Calculated properties

θ-CuGa2 (P4/mmm) (r2SCAN structure) was studied in HSE06 + Boltzmann transport with a constant relaxation time (remark: the same calculation in r2SCAN missed its lab check on Hall coefficients for a constant mean free path; a component's sign depends on the scattering that is assumed), where its ordinary Hall effect (OHE) coefficient in a weak a-axis magnetic field at 295 K (negative for electrons) equals -0.681 ×10⁻¹⁰ m³/C, its normal Hall coefficient at 295 K in a weak magnetic field parallel to c (negative for n-type conduction) equals 0.148 ×10⁻¹⁰ m³/C and its directionally averaged low-field Hall coefficient R_0 at T = 295 K equals -0.405 ×10⁻¹⁰ m³/C.